{"formula": "GaCoFe", "sg": "I4mm", "xc": "DFT-PBEsol", "lowest optical phonon at the zone centre (negative if imaginary) [cm⁻¹]": 213.4}
{"formula": "Cu4CdMgO6", "sg": "Pmm2", "xc": "DFT (LDA)", "calculated band gap [eV]": 0.0}
{"formula": "NiPdPtFe", "sg": "P2/m", "xc": "DFT-PBEsol", "density of states within about 0.2 eV of the Fermi level [states/eV per atom]": 0.995, "mean Fermi velocity [10⁵ m/s]": 3.017, "spin polarisation near the Fermi level [%]": -62.76, "largest spin moment on one atom [μB]": 3.026}
{"formula": "Au2SrBaS2F2", "sg": "P4mm", "xc": "TM", "remark": "doubtful: it includes the strain energy of another functional's geometry", "formation energy [eV/atom]": -2.0}
{"formula": "GaY2Sc2Sb5", "sg": "R-3m", "xc": "r2SCAN+SOC", "remark": "doubtful: it includes the strain energy of another functional's geometry", "formation energy [eV/atom]": -0.9}
{"formula": "ilmenite cadmium metastannate", "case": "+1% uniaxial strain along [11-20]", "xc": "DFT (LDA)", "energy relative to the unstrained cell [meV/atom]": 0.708, "uniaxial stress, positive in tension [GPa]": 1.796}
{"formula": "MnFe3", "sg": "P-6m2", "xc": "DFT (r2SCAN)", "remark": "doubtful: it includes the strain energy of another functional's geometry", "energy relative to the P2/m structure [meV/atom]": 408.8}
{"formula": "beta-tridymite silica", "sg": "P63/mmc", "case": "+3.6% shear strain between [1-100] and [0001]", "xc": "GLLB-SC", "calculated band gap [eV]": 10.1, "expt.": "unstrained SiO2 (quartz, P3121): band gap 9.0 eV (approximate)"}
{"formula": "Cd5S2Se2Te", "sg": "P-1", "xc": "hybrid DFT (HSE06)", "calculated band gap [eV]": 0.0}
{"formula": "In3BAs2Sb2", "sg": "Pmm2", "xc": "DFT-PBEsol", "density [g/cm³]": 5.774, "mean distance to the nearest neighbour [Å]": 2.544, "lattice constant a [Å]": 4.158, "lattice constant b [Å]": 4.190, "lattice constant c [Å]": 12.36, "mean distance from the B site to its 4 nearest neighbours [Å]": 2.355}
{"formula": "LaNiAl", "sg": "C2/m", "case": "+3.38% shear strain between [010] and [100]", "xc": "HISS+SOC", "density of states within about 0.2 eV of the Fermi level [states/eV per atom]": 0.357, "energy relative to the unstrained cell [meV/atom]": 4.061, "shear stress [GPa]": 1.862}
{"formula": "Ir4Nb3Ge4", "sg": "Immm", "xc": "SevenNet-l3i5 (machine-learned potential)", "volume [Å³/atom]": 16}